formula	space group	system	theory	volume [Å³ per atom]
LiCu2F5	Cmcm	uniaxially strained by +2.4% along [001]	DFT-PBEsol	12.1
Co2ZrSi2	I4/mmm	uniaxially strained by -2.25% along [110]	DFT-PBEsol	13.0